Calculated properties

crystal	space group	case	method	shortest F–Ga bond length at the defect (72-site supercell, single k-point) [angstrom]	F–Ga bond length (2nd shortest at the defect, 72-site supercell, single k-point) [angstrom]
wurtzite GaN	P6_3mc	(F_i–F_i) defect complex, charge -2, Cs symmetry	HSE06 at r²SCAN's lattice	1.916	1.923